Calculated properties

Compound & Space group & Theory & Formation energy from the elements [eV atom⁻¹] \\
\hline
SnVO$_4$ & I4$_1$md & vdW-DF-cx & -2.1 \\